DFT results

DFT-HSE06 predicts that the Ga₄V₂Ca(101) surface [#139] (12.1 Å film) has a calculated VBM–CBM gap of 0.00 eV.
DFT-HSE06 predicts that the (100) surface of Cs2AgCuBr6 [I4/mmm] (14.8 Å film) has a calculated VBM–CBM gap of 1.10 eV.
DFT-HSE06 gives the Cr₂O₃(010) surface [#71] (3.9 Å film) (remark: not the ground state) a calculated VBM–CBM gap of 2.97 eV. When bulk Cr2O3 (R-3c) is measured, the band gap is 3.4 eV.
DFT-HSE06 predicts that Hf₃CSb [#63] has a calculated VBM–CBM gap of 0.00 eV.
HSEsol predicts that a (101) thin film of RhNb (about 11 Å thick, with V for the outermost Nb) has a calculated VBM–CBM gap of 0.00 eV.
DFT-HSE06 gives the ScRbS₂(112̄0) surface [#166] (5.7 Å film) a calculated VBM–CBM gap of 2.58 eV.
TASK gives the Fe₂BaSe₄(101) surface [#87] (12.9 Å film) (remark: not the ground state; doubtful) a calculated VBM–CBM gap of 0.00 eV.
DFT-HSE06 predicts that the (10-11) surface of YScO3 [R-3] (18.2 Å film) has a calculated VBM–CBM gap of 4.34 eV. When YScO3 (amorphous) is measured, the band gap is 6.0 eV (film).